Computed values

formula	symmetry	system	functional	result
Co2Pt(031) surface	Immm, No. 71	-	DFT-r2SCAN	surface formation energy 1.9 J/m^2
Bi3TaO7	C222_1, No. 20	-	DFT-r2SCAN	ion-clamped dielectric constant (r²SCAN) 6.03
MgZn2As2	P4_2/nmc, No. 137	-	DFT-r2SCAN	ΔE_f -0.4 eV/atom
GeSbTe	P3m1	temperature: 300, bands: hse06, carriers: electrons, doping: 19	AMSET without the carriers' screening of phonons (r2SCAN's bands fitted to HSE06's, with spin-orbit coupling)	AMSET electron drift mobility at T = 300 K 1010 cm² V⁻¹ s⁻¹; electron mobility μ_e at 300 K along the second-highest-mobility axis (AMSET) 726 cm² V⁻¹ s⁻¹; polar optical phonon (POP) fraction of intrinsic electron scattering at 300 K 65 %; electron POP scattering rate at 300 K (undoped crystal) 8.2 per ps; electron mobility at n = 10¹⁹ cm⁻³ and 300 K (AMSET) 846 cm² V⁻¹ s⁻¹; AMSET n-type conductivity at 300 K for n = 10¹⁹ cm⁻³ 1426 S/cm